Simulation summary

When La4TeSe3Cl4 (No. 42) is calculated with rVV10 (remark: doubtful: the cell and its end members may not have kept one structure), the energy of mixing from LaSeCl and LaTeCl in the Pmmn structure is 15.87 meV/atom.